{"formula": "MoSSe", "sg": "P63mc", "xc": "PBE+D3(BJ)", "ρ_calc [g/cm^3]": 6.234, "mean nearest-neighbour distance [Å]": 2.443, "lattice parameter a [Å]": 3.210, "c lattice constant [Å]": 12.36, "average nearest-neighbor distance at the 6-coordinate Mo site [Å]": 2.463}
{"formula": "hexagonal ordered In0.5Ga0.5S", "sg": "P6_3mc", "xc": "PET-OMAD-S+D3(BJ) (machine-learned potential)", "cell volume per atom [Å³ per atom]": 22.3}
{"formula": "monoclinic ordered K0.5Na0.5HS", "sg": "Pm", "case": "-1% biaxial strain parallel to (001)", "xc": "PBE", "out-of-plane strain ε⊥ for the (001) orientation [%]": 0.513}
{"formula": "trigonal ordered Ga0.25Al0.75N", "sg": "P3m1", "xc": "PET-OMat-S+D3(BJ) (machine-learned potential)", "formation energy [eV atom⁻¹]": -1.32}
{"formula": "ilmenite-type CoMnO3", "case": "-0.8% biaxial strain parallel to (0001)", "xc": "PBEsol", "remark": "not the ground state", "computed bandgap [eV]": 0.00}
{"formula": "orthorhombic MnFeNi2P2", "sg": "Pmn2_1", "case": "-1% biaxial strain parallel to (001)", "xc": "PBEsol", "longest center-to-vertex distance in the Mn coordination polyhedron [Å]": 2.313, "out-of-plane strain ε⊥ for the (001) orientation [%]": 0.912}
{"formula": "10H-ZnS", "sg": "P63mc", "case": "+1.5% biaxial strain in the (0001) plane, other dimensions held", "xc": "HSE06@PBE", "computed minimum direct band gap [eV]": 3.216, "lab value": "unstrained ZnS (sphalerite, F-43m): band gap = 3.6 eV (at Γ)"}
{"formula": "tetragonal ordered AlP0.75As0.25", "sg": "I-42m", "xc": "r2SCAN", "cell volume per atom [Å³ per atom]": 21.0}